Formula; Case; Theory; Remark; Result
NiCl/NiAl(110) adsorption system (Al/Ni-terminated, 6.4 CH/nm² preadsorbed); cell cross-section 0.94 nm^2; RPBE//rev-vdW-DF2; "the same calculation in rev-vdW-DF2 missed its lab check on clean surfaces; the surface itself rearranges; the layer rearranges into a lower form than its reference"; "ΔEf (vs. Ni(s), HCl(g), H2(g)) -0.24 eV; shift in adsorption energy vs. the clean surface (positive if weaker) -0.02 eV"
adlayer of TiCp on Al-terminated Al3Ti(110); cell cross-section 1.87 nm^2; rev-vdW-DF2; "not checked against measurements; at best metastable in rev-vdW-DF2; a forced packing, past saturation"; mean reaction energy per adsorbate for forming the adlayer from Ti(s), CH4(g) and H2(g), at 4.8 nm⁻² 5.02 eV
Si-terminated Mo3Si(110) with one Mo atom 2.4 Å below the surface replaced by Ta; -; rev-vdW-DF2; this method missed its lab check on pure metals; "substitution energy of Ta for Mo relative to bulk Ta and bulk Mo -0.09 eV; energy of the impurity at this site relative to the same kind of site 4.1 Å deep (negative means more stable here) 0.08 eV"
the reaction SiHN(C(CH3)(NCH3))(CH3)* → Me-amd* + SiH* on Ru(10-15); Me-amd: N,N'-dimethylacetamidinate; rev-vdW-DF2; a lower path, on which other bonds change too, may exist; "TS N···Si distance (bond cleavage) 2.59 angstrom; imaginary frequency of the transition state (magnitude, rigid slab) 281 1/cm; total net Bader charge of the adsorbed species in the TS geometry -0.34 e; ZPE(TS) − ZPE(reactant state) -0.06 eV"